With transition-state theory on rev-vdW-DF2//r2SCAN+rVV10, we obtain for butanethiol adsorbed on clean molybdenum (110) surface (1.12 nm² supercell) (remark: this method missed its lab check on desorption) a Arrhenius activation energy of molecular desorption (250 °C) of 1.78 eV, a log10 of the rate constant of molecular desorption in s⁻¹ (150 °C) of -3.1, a log10 of the rate constant of molecular desorption in s⁻¹ (250 °C) of 1.0, a log10 of the rate constant of molecular desorption in s⁻¹ (350 °C) of 3.7 and a log10 of the rate constant of molecular desorption in s⁻¹ (450 °C) of 5.7.